amorphous InGaZnO4, In atom (bonded to 6 O at 2.08 to 2.40 Å), pristine structure from quench run 6 | HSE06 on r2SCAN geometries (remark: such values missed their lab check, which had only other elements; a learned potential made the glass; the sign means little, as η is near 1) | quadrupole coupling C_Q of ¹¹⁵In 177 MHz